First-principles data

Compound  Symmetry  System  Theory  Remark  Result
ZnSeO4  Cmcm  -  RPBE  -  mean atomic volume 13.3 A^3/atom
ordered Ga0.5In0.5N  R-3m  -  DFT (PBE)  -  bulk modulus 178 GPa
Ti4CrAlN2  P-6m2  -0.5% uniaxial strain along [0001]  DFT (PBEsol)  -  calculated energy gap 0.00 eV
molybdenum disulfide (MoS2)  -  ultrathin sheet  PBE+rVV10L  doubtful: it includes the strain energy of another functional's geometry  heat of formation -0.72 eV/atom
MnFe4Ni11  Cm  -  MACE-MPA-0 (machine-learned potential)  -  bulk modulus 191 GPa
Zn2Br3I  P-6m2  -  PET-MAD-S 1.6 (machine-learned potential)  -  mean atomic volume 30.2 A^3/atom
TaSF2  P4/mmm  -  DFT (PBE)  -  DOS near E_F (about ±0.2 eV) 0.451 states/eV per atom; ⟨v_F⟩ 5.123 10⁵ m/s
ordered RuGe0.5Si0.5  Pmn2_1  -  DFT (PBE)  -  heat of formation -0.37 eV/atom